Simulation summary

Zr3RuZn2 in No. 139, I4/mmm order with 67% unlike pairs; HSE06 (remark: doubtful: it includes the strain energy of another functional's geometry); formation energy -0.41 eV atom⁻¹
LaAg3O4 in No. 223; HSE06; formation energy -0.96 eV atom⁻¹
ScGa3C3 in P63/mmc; PBEsol; formation energy 0.05 eV atom⁻¹
Fe4IrCoGe2 in No. 115; r2SCAN; formation energy -0.12 eV atom⁻¹
TaNbS4 in P2/m; LDA; formation energy -1.21 eV atom⁻¹
V2WCr2 in R-3m; MACE-MPA-0 (machine-learned potential); formation energy -0.05 eV atom⁻¹
ordered Mg0.25Cd0.25Zn0.5Te in No. 119; r2SCAN; formation energy -0.43 eV atom⁻¹
RbAuC2 in P4/mmm; SOGGA11 (remark: doubtful: it relaxed to a cell whose proportions differ from the given one's by over 8%); formation energy 0.15 eV atom⁻¹
SnAg2SbBi2 in Cm; rev-vdW-DF2 (remark: doubtful: it includes the strain energy of another functional's geometry); formation energy 0.12 eV atom⁻¹
ordered Ti4Mo0.5W0.5Co3 in No. 139; PBEsol; formation energy -0.32 eV atom⁻¹
magnesium thiogallate in No. 160; PBEsol; formation energy -0.84 eV atom⁻¹
WOBr4 in I4; HSE06 (remark: doubtful: it includes the strain energy of another functional's geometry); formation energy -0.93 eV atom⁻¹; vs expt.: formation enthalpy -548 kJ/mol (tetragonal)
K2HfClBr5 in I4mm; r2SCAN; formation energy -2.00 eV atom⁻¹
TaCo3 in No. 139; PBEsol; formation energy -0.22 eV atom⁻¹
Ag4SiCO6 in No. 6; WC (remark: doubtful: it includes the strain energy of another functional's geometry); formation energy -1.02 eV atom⁻¹
Co2PdSe4 in No. 1, P1 order; r2SCAN; formation energy -0.28 eV atom⁻¹
Ta2MnFeIr2Al2 in P-4m2; PBEsol; formation energy -0.60 eV atom⁻¹
Zn3GeO in No. 221; HSE06; formation energy -0.11 eV atom⁻¹
Ni2AuIn4 in No. 166; r2SCAN; formation energy -0.17 eV atom⁻¹
SrMnNiGe2 in No. 22, F222 order; PBEsol (remark: doubtful); formation energy -0.41 eV atom⁻¹
MnPd3Au4 in No. 71; LDA (remark: doubtful: it includes the strain energy of another functional's geometry); formation energy -0.06 eV atom⁻¹
C10H8BF2N2 in No. 2; PBEsol+D3(BJ) (remark: doubtful: it includes the strain energy of another functional's geometry); formation energy -0.38 eV atom⁻¹
Sc4NiZnAlGa in No. 160; rev-vdW-DF2 (remark: doubtful: it includes the strain energy of another functional's geometry); formation energy -0.50 eV atom⁻¹
Ba2Ga2O5 in No. 74; LDA (remark: doubtful: it includes the strain energy of another functional's geometry); formation energy -2.51 eV atom⁻¹